Compound	Case	Functional	Remark	a_iso(²⁷Al) [MHz]	²⁷Al anisotropic hyperfine constant b (A∥ = a + 2b) [MHz]
2H-aluminum nitride	Zn replacing Al (Zn_Al), charge +1, spin 1, about Cs symmetry, nucleus: Al with 4 N at 1.87 to 1.91 Å, 1.91 Å from the atom with the most spin, mean of 3 alike	r2SCAN on HSE06 geometries	the isotropic part lacks core polarization	-10.1	0.48
sapphire (alumina)	Ge replacing Al complexed with Ca replacing Al (Ge_Al–Ca_Al), charge +2, spin 1, about C1 symmetry, nucleus: Al with 6 O at 1.80 to 2.15 Å, 5.86 Å from the atom with the most spin	r2SCAN on HSE06 geometries	the isotropic part lacks core polarization	-9.38	0.17